DFT results

| crystal | functional | remark | E$_{th}$ (thermochemical, 0 K) [eV] |
|---|---|---|---|
| the gas-phase ion-pair formation e⁻ + MoCl(PMe3) → MoCl⁻ + PMe3⁺ + e⁻ | CCSD(T)//ωB97X-D3(BJ) | not checked against measurements; a ground state's spin is unsure | 8.34 |
| the gas-phase dissociative electron attachment e⁻ + GaCl2Br → GaClBr + Cl⁻ | PBE0-D3(BJ)//ωB97X-D3(BJ) | not checked against measurements | 0.49 |
| BCl$_{2}$⁻ + SiCl$_{3}$ channel of dissociative attachment to B(SiCl$_{3}$)Cl$_{2}$ in the gas phase | B2GP-PLYP-D3(BJ)//ωB97X-D3(BJ) | not checked against measurements | 2.48 |
| OH⁻ formation from GeCl(OH) by gas-phase DEA with loss of neutral GeCl | PBE0-D3(BJ)//ωB97X-D3(BJ) | not checked against measurements | 2.75 |